First-principles data

O vacancy near the interface of monoclinic HfO2(001) on amorphous SiO2, at a depth of 1.9 Å in amorphous SiO2 from interface 2, 2-fold coordinated by Si / TASK (remark: one site in one model; a metastable level in HSE06; a nearby site is lower; a lower state of another sort isn't counted; the same calculation in HSE06 missed its lab check) / CTL (+2/+1) relative to the m-HfO2 VBM 3.23 eV